Simulation summary

r2SCAN on HSE06 geometries run on MgO (magnesium oxide) (space group Fm-3m), complex of magnesium-site scandium and oxygen-site fluorine (Sc_Mg–F_O), charge +1, spin 1/2, about C2v symmetry, nucleus: F with 5 Mg at 2.08 to 2.24 Å and 1 Sc at 2.26 Å, part of the defect, 2.26 Å from the atom with the most spin finished: net spin on the atom (in its Voronoi cell) = 0.044 electrons
HSE run on beta-Si3N4 (space group P63/m), Si on N's site next to interstitial H, on the N site with 3 Si neighbours at a mean 1.74 Å, net spin 0 μB at charge +2 and 1 μB at charge +1, in a metastable form at charge +2 (remark: one charge is never the lowest (negative U); the pair isn't bound at some charges; such values missed their lab check) finished: emission width at 0 K (electron capture at charge +2) = 0.65 eV